Within GGA-PBEsol, CaPd4P2(001) [P42/mnm] (7.4 Å thick) is found to have a density of states within about 0.2 eV of the Fermi level of 0.886 states/eV per atom.

Within HSE, Nb2Rh3Zn [P4/mmm] is found to have a density of states within about 0.2 eV of the Fermi level of 0.635 states/eV per atom.

Within r²SCAN, Ba2CaFeO6(110) [Fm-3m] (8.7 Å thick) is found to have a density of states within about 0.2 eV of the Fermi level of 0.294 states/eV per atom, a spin polarisation near the Fermi level of -99.84 % and a largest spin moment on one atom of 2.523 μB.

Within r²SCAN, HfZrRuRh(110) [F-43m] (4.6 Å thick) is found to have a density of states within about 0.2 eV of the Fermi level of 0.679 states/eV per atom.

Within r²SCAN, the (100) surface of YPtAg2 [I4/mmm] (6.0 Å film) is found to have a density of states within about 0.2 eV of the Fermi level of 0.542 states/eV per atom.

V2HfMoO8(010) [Cmm2] (10.0 Å thick) was studied in GGA-PBEsol, where its density of states within about 0.2 eV of the Fermi level equals 0.503 states/eV per atom, its spin polarisation near the Fermi level equals 72.99 % and its largest spin moment on one atom equals 1.289 μB.

In3Ga4Ge2 [P-62m] was studied in SG4, where its density of states within about 0.2 eV of the Fermi level equals 0.418 states/eV per atom.

Within HSE, Ba3Al2Sn2(100) [Immm] (4.6 Å thick) is found to have a density of states within about 0.2 eV of the Fermi level of 1.150 states/eV per atom.

A (001) film of VPd (about 12 Å thick) was studied in GGA-PBEsol, where its density of states within about 0.2 eV of the Fermi level equals 1.255 states/eV per atom.

Within DFT-LDA, MgTm [Pm-3m] is found to have a density of states within about 0.2 eV of the Fermi level of 7.679 states/eV per atom, a mean Fermi velocity of 0.495 10⁵ m/s, a spin polarisation near the Fermi level of -90.06 % and a largest spin moment on one atom of 1.211 μB.

Within DFT-LDA, the (110) surface of BaIrIn2 [Cmcm] (4.1 Å film) is found to have a density of states within about 0.2 eV of the Fermi level of 0.484 states/eV per atom.

A slab cut parallel to the (11-20) plane of BaLaAu4 (approximately 7 Å thick, indexed in the ordered unit cell, with Ag on the outermost Au sites) was studied in AM05 (remark: doubtful), where its density of states within about 0.2 eV of the Fermi level equals 0.581 states/eV per atom.